Formula & Functional & Surface grafting energy [eV per site] \\
\hline
I/CH3-functionalized Si(111) (I:CH3 = 2:1, ε = −2%) & DFT-PBEsol & -0.272 \\